Computed values

compound	symmetry	system	method	remark	result
calcium bismuth oxide Ca4Bi6O13	Amm2, #38	-	a calculation of effective masses (r2SCAN on HSE06's structure, without spin-orbit coupling)	-	energy separation to the next conduction band at the CBM 0.72 eV; smallest energy separation to the next band among states near the valence band maximum 0.21 eV; smallest principal effective mass of holes 0.88 mₑ; maximum eigenvalue of the hole effective-mass tensor 2.88 mₑ; depth of the highest opposite-spin valence state below the valence band maximum 0.00 eV; VB1–VB2 splitting at the VBM 0.28 eV
La6Ge(OH)2As4	R-3m, #166	non-spin-polarized	r2SCAN+D4	-	theoretical band gap 0.00 eV
ordered BeGeAs1.5P0.5(101) slab	C2, #5	-	r²SCAN	-	γ_surf 1.02 J/m^2
AlTi2TaN4	P63/mmc	-	GGA-PBEsol	-	V/N 9.4 Å3/atom
AlTe (aluminum monotelluride)	P63/mmc, #194	-	HSE06+D3	-	theoretical smallest valence-to-conduction band separation at the same k-point 2.60 eV; theoretical electronic band gap E_g with SOC included 1.03 eV; ρ 4.36 g/cm³; E_compound − E_competing phases 16 meV/atom
lutetium protactinium nitride LuPa3N4	P4/nmm, #129	-	r²SCAN	-	E_form -1.84 eV per atom
titanium carbide Ti8C7	Fm-3m, #225	-	r²SCAN	-	E_form -0.96 eV per atom
cesium copper gold sulfide Cs2Cu3Au3S4	P-3m1, #164	-	r2SCAN+rVV10	-	V/N 27.0 Å3/atom
barium palladium silicide Ba2PdSi	P21/m, #11	-	r²SCAN	-	ρ 5.35 g/cm³; E_compound − E_competing phases 29 meV/atom; E_coh per atom 3.81 eV per atom; DOS(E_F) 0.30 per eV per atom
Cu4AgAu3 intermetallic	I4/mmm, #139	(101)-oriented surface	r²SCAN	-	γ_surf 1.13 J/m^2
Cu5Ga3Te6I2	I-43m, #217	-	r2SCAN+rVV10	-	net magnetic moment μ 0.00 μB per atom
BaNb2O4	Pbcm	-	HSE	-	theoretical smallest valence-to-conduction band separation at the same k-point 1.52 eV
YSbTe	P4/nmm, #129	-	r²SCAN	-	E_form -1.29 eV per atom
scandium magnesium silicide Sc2Mg3Si3	P63/mcm, #193	-	r²SCAN	-	theoretical band gap 0.00 eV
RhSi (rhodium silicide)	P21/c, #14	-	r²SCAN	-	net magnetic moment μ 0.00 μB per atom
Y2BeB2O7(221) slab	P-421m, #113	-	r²SCAN	-	γ_surf 1.47 J/m^2
CuZn7Ge8O23F	Pm, #6	non-spin-polarized	r2SCANh	-	ρ 6.69 g/cm³
Gd2NH3	I-42d, #122	-	r²SCAN	the magnetic order is undecided	site magnetic moment (max.) 6.85 Bohr magnetons; saturation magnetization 2.03 T; energy of the lowest non-ferromagnetic order relative to the ferromagnetic state 0.0 meV per magnetic atom
PbLu15W7ReO48	P1, #1	-	r2SCANh	-	E_form -3.13 eV per atom
ordered In0.25Ga0.75BO3(01-18) slab	R-3, #148	-	r2SCAN+rVV10	-	depth of the conduction band minimum below the vacuum level in semilocal DFT 3.62 eV; ionization energy (IE) calculated with a semilocal XC functional 8.24 eV
Sr5Sc12TeSe24	P-1, #2	-	HSEsol	-	theoretical band gap 1.12 eV
InIr3Te2S3	P212121, #19	-	r2SCAN+rVV10	-	bulk modulus 149 GPa
hafnium indium boride Hf2InB2	P-6m2, #187	-	r²SCAN	-	Wulff-averaged surface energy 2.11 J/m^2; dominant facet family's share of the equilibrium crystal shape (ECS) area 38 %; flatness of the Wulff construction 1.16; elongation of the Wulff polyhedron 1; degree of sphericity of the equilibrium crystal habit 0.95; 5 nm particle formation energy -0.535 eV per atom
terbium iridium phosphide TbIrP	I41md, #109	(103)-oriented surface	r²SCAN	-	γ_surf 1.54 J/m^2